| Formula | Symmetry | System | Theory | Result |
|---|---|---|---|---|
| K4BeAs2 | R-3m | neutral Be-on-As antisite, 49-atom cell | mTASK | total magnetization of the cell 3 μ_B; maximum spin magnetic moment on a single atom 0.504 μ_B |
| hexagonal Pd5Zn | P-62m | (10-10) facet, slab thickness = 4.1 Å | MS-B86bl | electron work function 4.27 eV |